First-principles data

- monoclinic hafnium dioxide (space group P21/c, No. 14), substitutional Na on the Hf site, net charge -3 e: r2SCAN meta-GGA Na–O distance (6th nearest O atom) 2.38 Å, Na–O stretching force constant for the 6th nearest O atom 0.6 eV/Å², Na–O distance (7th nearest O atom) 2.42 Å, Na–O stretching force constant for the 7th nearest O atom 0.2 eV/Å²